HSE06 hybrid DFT predicts that Mg at the Na position (4-fold site) in Na10SrSn12 [I-43m, cubic] (1 out of 20) (remark: doubtful: it includes the strain energy of another functional's geometry) has an energy of substitution of 0.71 eV.